1. PtPd$_2$ (0 0 1) (I4/mmm), film thickness 17.8 Å: GGA-PBE nearest-neighbor distance averaged over all atoms 2.782 Å, height difference between the highest and lowest nuclei in the film 15.70 Å, minimum distance between any two atoms 2.771 Å
2. CdO (Fm-3m), P substituting for O, 1 in 16: GGA-PBE unit-cell parameter a 4.835 Å, average of the 6 shortest interatomic distances from the doping site 2.554 Å, lattice volume change on a per-atom basis 3.316 %
3. KCaCO$_3$F (11$\bar{2}$0) (P$\bar{6}$m2), film thickness 12.9 Å: r2SCAN meta-GGA E$_{vac}$ − E$_{CBM}$ 1.43 eV
4. BaSrTi$_2$O$_6$ (BST 50/50) (I4mm), N substituting for O (N$_\text{O}$) (6-fold site), 1/24 substitution: SevenNet-l3i5 (machine-learned potential) substitutional energy 4.87 eV
5. Ti$_6$GaAl$_5$ (C2/m): GGA-PBEsol unit-cell parameter a 7.901 Å, lattice parameter b 8.036 Å, lattice parameter c 6.237 Å
6. Mg$_3$CuO$_4$ (Pm$\bar{3}$m): GGA-PBEsol unit-cell parameter a 4.198 Å
7. ScInN$_2$ (11$\bar{2}$0) (R$\bar{3}$m), film thickness 11.5 Å: r²SCAN+D3(BJ) E$_{vac}$ − E$_{CBM}$ 3.54 eV
8. CaZnF$_4$ (0 1 0) (Cmmm), film thickness 10.6 Å: vdW-DF-cx γ$_{surf}$ 0.68 J m-2